Computed values

Formula, Theory, Remark, Result
isolated Ni adatom on Cu(111) under 3% biaxial tensile strain, transition-state theory on PBEsol with r²SCAN+rVV10's prefactor, "not checked against measurements; only a scale, as the barrier is under 3 kT", jump rate per path along the easiest diffusion direction at 25 °C 2.2e+11 s⁻¹; jump rate per path along the easiest diffusion direction at 100 °C 3.5e+11 s⁻¹; jump rate per path along the easiest diffusion direction at 250 °C 5.9e+11 s⁻¹; jump rate per path along the easiest diffusion direction at 400 °C 7.9e+11 s⁻¹
single Fe atom adsorbed on clean RuAl(110), transition-state theory on r²SCAN+rVV10 with rev-vdW-DF2's prefactor, this method missed its lab check on barriers; the program warned about an electronic state; the slab's magnetism may be an artefact, jump rate per path along the easiest diffusion direction at 25 °C 0.11 s⁻¹; jump rate per path along the easiest diffusion direction at 100 °C 55 s⁻¹; jump rate per path along the easiest diffusion direction at 250 °C 68000 s⁻¹; jump rate per path along the easiest diffusion direction at 400 °C 3.5e+06 s⁻¹
isolated Mo adatom on Au(111) under 3% biaxial tensile strain, transition-state theory on r²SCAN+rVV10, "not checked against measurements; the adatom is metastable, as it's lower once it enters or rearranges the surface; functionals disagree on its spin", jump rate per path along the easiest diffusion direction at 25 °C 1e+11 s⁻¹
a single Au adatom on Mo(100), transition-state theory on r²SCAN+rVV10 with PBEsol's prefactor, this method missed its lab check on barriers; the slab's magnetism may be an artefact, jump rate per path along the easiest diffusion direction at 25 °C 2600 s⁻¹; jump rate per path along the easiest diffusion direction at 100 °C 150000 s⁻¹; jump rate per path along the easiest diffusion direction at 250 °C 1.5e+07 s⁻¹; jump rate per path along the easiest diffusion direction at 400 °C 1.9e+08 s⁻¹
Zn/Nb(110) (single adatom), transition-state theory on RPBE with r²SCAN+rVV10's prefactor, the same calculation in r2SCAN+rVV10 missed its lab check on barriers, jump rate per path along the easiest diffusion direction at 25 °C 2.2e+10 s⁻¹; jump rate per path along the easiest diffusion direction at 100 °C 5e+10 s⁻¹
isolated Mn adatom on Ni(111) under 1.5% biaxial tensile strain, transition-state theory on r²SCAN+rVV10 with RPBE's prefactor, "not checked against measurements; only a scale, as the barrier is under 3 kT", jump rate per path along the easiest diffusion direction at 100 °C 1.6e+11 s⁻¹; jump rate per path along the easiest diffusion direction at 250 °C 3.2e+11 s⁻¹; jump rate per path along the easiest diffusion direction at 400 °C 4.7e+11 s⁻¹
a single B adatom on Ir(100), transition-state theory on RPBE with r²SCAN+rVV10's prefactor, the same calculation in r2SCAN+rVV10 missed its lab check on barriers, jump rate per path along the easiest diffusion direction at 25 °C 1.2e-15 s⁻¹; jump rate per path along the easiest diffusion direction at 100 °C 4.9e-10 s⁻¹; jump rate per path along the easiest diffusion direction at 250 °C 0.0012 s⁻¹; jump rate per path along the easiest diffusion direction at 400 °C 4.2 s⁻¹
single Cu adatom on single-layer WS₂ with its in-plane lattice constant expanded by 1.5% in both directions, transition-state theory on rev-vdW-DF2 with r²SCAN+rVV10's prefactor, the same calculation in r2SCAN+rVV10 missed its lab check on barriers, jump rate per path along the easiest diffusion direction at 25 °C 6e+09 s⁻¹; jump rate per path along the easiest diffusion direction at 100 °C 2.3e+10 s⁻¹; jump rate per path along the easiest diffusion direction at 250 °C 1e+11 s⁻¹
a single Ge adatom on bare TiC(100), transition-state theory on rev-vdW-DF2 with r²SCAN+rVV10's prefactor, the same calculation in r2SCAN+rVV10 missed its lab check on barriers, jump rate per path along the easiest diffusion direction at 25 °C 6.1e+09 s⁻¹; jump rate per path along the easiest diffusion direction at 100 °C 1.8e+10 s⁻¹; jump rate per path along the easiest diffusion direction at 250 °C 6.2e+10 s⁻¹
a single Al adatom on Al(111) with Mn in a quarter of its top layer, transition-state theory on PBEsol, "not checked against measurements; the adatom is metastable, as it's lower once it enters or rearranges the surface; a lower route may have been missed; the adatom is partly embedded, or the surface buckles under it; the added element's arrangement is assumed", jump rate per path along the easiest diffusion direction at 25 °C 1.1e-06 s⁻¹; jump rate per path along the easiest diffusion direction at 100 °C 0.0072 s⁻¹; jump rate per path along the easiest diffusion direction at 250 °C 160 s⁻¹; jump rate per path along the easiest diffusion direction at 400 °C 42000 s⁻¹
a single Ge adatom on Zn(0001), transition-state theory on PBEsol with r²SCAN+rVV10's prefactor, "the same calculation in r2SCAN+rVV10 missed its lab check on barriers; only a scale, as the barrier is under 3 kT", jump rate per path along the easiest diffusion direction at 250 °C 2.4e+11 s⁻¹; jump rate per path along the easiest diffusion direction at 400 °C 4.1e+11 s⁻¹
a single Co adatom on two layers of pseudomorphic Cu on Ru(0001), transition-state theory on PBEsol with r²SCAN+rVV10's prefactor, "not checked against measurements; the added element's arrangement is assumed; only a scale, as the barrier is under 3 kT", jump rate per path along the easiest diffusion direction at 250 °C 2.3e+11 s⁻¹; jump rate per path along the easiest diffusion direction at 400 °C 4.5e+11 s⁻¹